Computed values

clean (0001) surface of ruthenium, reaction Ru(tmm)(CO)3 → Ru(tmm)(CO)2* + CO* (Ru(tmm)(CO)3 = tricarbonyl(trimethylenemethane)ruthenium) at a full inhibitor layer of phenylphosphonic acid (bound by PhPO3H2 → PC6H6O3* + ½ H2; 1.9 per nm²), 1.57 nm² cell / optB88-vdW//r²SCAN+rVV10 (remark: not checked against measurements; the inhibitors move aside, over an unknown barrier) / adsorbed-product state energy with respect to the isolated reactants -0.83 eV
α-cristobalite SiO₂(101) (Si-H coverage 4.9 nm⁻²), bis(cyclopentadienyl)ruthenium adsorbed, 1.63 nm² cell / ωB97M-V//r²SCAN+rVV10 (remark: not checked against measurements) / non-dissociative adsorption energy (negative if bound) -0.56 eV
a-HfO₂ (6.7 OH/nm²), reaction O-H* + Hf(NEtMe)4 → O-Hf(NEtMe)3* + HNEtMe (Hf(NEtMe)4 = tetrakis(ethylmethylamido)hafnium), 1.19 nm² cell / rev-vdW-DF2//r²SCAN+rVV10 (remark: r2SCAN+rVV10 missed its lab check on barriers; one patch of a glass that a learned potential made) / transition-state energy referenced to the reactants at infinite separation -1.76 eV
clean (110) surface of molybdenum, reaction Mo(CO)6 → Mo(CO)5* + CO* at a full inhibitor layer of octylphosphonic acid (bound by OctPO3H2 → PC8H18O3* + ½ H2; 5.9 per nm²), 1.54 nm² cell / r²SCAN+rVV10 (remark: not checked against measurements; from a constrained structure, not a true saddle; the inhibitors move aside, over an unknown barrier) / transition-state energy referenced to the reactants at infinite separation 13.35 eV / surface reaction barrier starting from the adsorbed state 13.73 eV / shift of the transition-state energy by the inhibitor, inhibited less uninhibited surface, each at its best site 18.67 eV
clean TiN(100) surface, reaction Ru(cymene)(chd) → Ru(chd)* + cymene* (Ru(cymene)(chd) = (1,3-cyclohexadiene)(p-cymene)ruthenium) at a full inhibitor layer of butanethiol (bound by BuSH → C4H9S* + ½ H2; 5.6 per nm²), 1.78 nm² cell, gas at 10 Pa / transition-state theory on rev-vdW-DF2//r²SCAN+rVV10 (remark: not checked against measurements; a structure isn't fully relaxed; a surface atom is drawn up, over an unknown barrier; from a constrained structure, not a true saddle; its electronic state is in doubt; the reference layer relaxed to a lower form; the top may be a constrained point on the way into the layer; with estimated vibrations) / log10 of the rate constant from the adsorbed state in s⁻¹ at 250 °C -72.2
amorphous Si₃N₄ with 4.3 NH₂ and 4.3 NH per 100 Å² of surface, reaction N-H* + Ni(dmap)2 → N-Ni(dmap)* + Hdmap (Ni(dmap)2 = bis(1-dimethylamino-2-propoxo)nickel), 2.33 nm² cell, gas at 10 Pa / transition-state theory on ωB97M-V//r²SCAN+rVV10 (remark: r2SCAN+rVV10 missed its lab check on sticking probabilities; a lower, reacted state exists; a structure isn't fully relaxed; an upper limit; its edge-sharing tetrahedra may be unusually reactive; its electronic state is in doubt; one patch of a glass that a learned potential made; the slab has a lower form) / common logarithm of the net per-site reaction rate in s⁻¹ at 150 °C, competition from other reactions ignored -1.6 / common logarithm of the net per-site reaction rate in s⁻¹ at 250 °C, competition from other reactions ignored -0.3 / common logarithm of the net per-site reaction rate in s⁻¹ at 350 °C, competition from other reactions ignored 0.1 / common logarithm of the net per-site reaction rate in s⁻¹ at 450 °C, competition from other reactions ignored 0.1
clean (110) surface of tungsten, reaction SiH(NMe2)3 → SiH(NMe2)2* + NMe2* (SiH(NMe2)3 = tris(dimethylamino)silane) at a full inhibitor layer of (dimethylamino)trimethylsilane (bound by SiMe3(NMe2) → SiC5H14N* + ½ H2; 2.0 per nm²), 1.48 nm² cell / optB88-vdW//r²SCAN+rVV10 (remark: not checked against measurements; other bonds change too; the inhibitors move aside, over an unknown barrier; the top may be a constrained point on the way into the layer) / transition-state energy referenced to the reactants at infinite separation 0.63 eV / shift of the transition-state energy by the inhibitor, inhibited less uninhibited surface, each at its best site 2.24 eV
clean (0001) surface of cobalt, reaction C6H9* + H2 → hexyne + H* at a full inhibitor layer of 3-hexyne (bound by hexyne → C6H9* + ½ H2; 3.4 per nm²), 1.47 nm² cell, gas at 10 Pa / transition-state theory on optB88-vdW//r²SCAN+rVV10 (remark: r2SCAN+rVV10 missed its lab check on layers' densities and losses; a higher saddle may lie on the way; a lower path may exist; the loss may only thin the layer) / common logarithm of the net per-site reaction rate in s⁻¹ at 150 °C, competition from other reactions ignored -3.3 / common logarithm of the net per-site reaction rate in s⁻¹ at 250 °C, competition from other reactions ignored -0.9 / common logarithm of the net per-site reaction rate in s⁻¹ at 350 °C, competition from other reactions ignored 0.7 / common logarithm of the net per-site reaction rate in s⁻¹ at 450 °C, competition from other reactions ignored 1.8
amorphous MoO₃ with 4.1 OH/nm² (model of the native oxide on Mo), reaction O-H* + RuCp2 → O-Ru(C5H5)* + CpH (RuCp2 = bis(cyclopentadienyl)ruthenium), 1.46 nm² cell / r²SCAN+rVV10 (remark: this method missed its lab check on barriers; a structure isn't fully relaxed; an electron probably moves on adsorption; from a constrained structure, not a true saddle; its electronic state is in doubt; one patch of a glass that a learned potential made; the adsorbed molecule is an ion) / surface reaction barrier starting from the adsorbed state 2.19 eV
clean (110) surface of copper, tetrakis(dimethylamido)hafnium adsorbed on a full inhibitor layer of aniline (bound by aniline → C6H6N* + ½ H2; 3.7 per nm²), less one molecule per cell,, 1.08 nm² cell / transition-state theory on r²SCAN+rVV10 (remark: not checked against measurements; with estimated vibrations) / molecular desorption activation energy from the local Arrhenius slope at 250 °C 1.57 eV / log10 of the prefactor of molecular desorption in s⁻¹ at 250 °C 22.3 / log10[k_des,mol (s⁻¹)] at 150 °C 3.6 / log10[k_des,mol (s⁻¹)] at 250 °C 7.2 / log10[k_des,mol (s⁻¹)] at 350 °C 9.6
disordered RuO₂ on Ru(0001) with an OH density of 3.8 nm⁻² (ruthenium native-oxide model), reaction O-H* + Ru(EtCp)2 → O-Ru(EtCp)* + EtCpH (Ru(EtCp)2 = bis(ethylcyclopentadienyl)ruthenium) at a full inhibitor layer of acetylacetone (enol) (bound by Hacac + OH* → C5H7O2* + H2O; 2.5 per nm²), less one molecule per cell,, 1.57 nm² cell, gas at 10 Pa / transition-state theory on optB88-vdW//r²SCAN+rVV10 (remark: not checked against measurements; from a constrained structure, not a true saddle; its electronic state is in doubt; one patch of a glass that a learned potential made; with estimated vibrations) / common logarithm of the net per-site reaction rate in s⁻¹ at 150 °C, competition from other reactions ignored -13.3 / common logarithm of the net per-site reaction rate in s⁻¹ at 250 °C, competition from other reactions ignored -8.8 / common logarithm of the net per-site reaction rate in s⁻¹ at 350 °C, competition from other reactions ignored -7.5
a-InGaZnO₄ (6.9 OH/nm²), reaction [C6H5N]H* + Ru(EtCp)2 → [C6H5N]Ru(EtCp)* + EtCpH (Ru(EtCp)2 = bis(ethylcyclopentadienyl)ruthenium) at a full inhibitor layer of aniline (bound by aniline + OH* → C6H6N* + H2O; 4.3 per nm²), less one molecule per cell,, 1.16 nm² cell / HSE06-D3(BJ)//r²SCAN+rVV10 (remark: not checked against measurements; a higher saddle may lie on the way; one patch of a glass that a learned potential made; the slab has a lower form) / transition-state energy referenced to the reactants at infinite separation 3.77 eV